First-principles data

| Compound | Space group | Method | Result |
|---|---|---|---|
| Ba2WS5 | P21/c | r²SCAN | density 4.07 g/cm3; formation energy with respect to competing phases 53 meV/atom; cohesive energy (E<sub>coh</sub>) 4.87 eV atom⁻¹ |
| Pt<sub>2</sub>In<sub>2</sub>Te<sub>5</sub> | No. 156 | r²SCAN+rVV10 | density 8.78 g/cm3; formation energy with respect to competing phases 49 meV/atom; cohesive energy (E<sub>coh</sub>) 3.75 eV atom⁻¹; density of states at the Fermi level 0.20 per eV per atom |